{"formula": "Mg2BrI3", "sg": "No. 6", "case": "-3% [010] uniaxial strain", "xc": "HSE06+D3", "calculated Eg [eV]": 4.37}
{"formula": "K3La3S3Te2Se", "sg": "No. 8", "xc": "DFT (PBEsol)", "calculated Eg [eV]": 1.85}
{"formula": "Cd9Li", "sg": "No. 123", "case": "lattice parameters set to Ag9Li values", "xc": "hybrid DFT (HSE06)", "remark": "doubtful: it relaxed to a cell whose proportions differ from the given one's by over 8%", "calculated Eg [eV]": 0.00}
{"formula": "Cu2Ga2Se2TeS", "sg": "C2", "xc": "DFT (r2SCAN)", "calculated Eg [eV]": 0.72}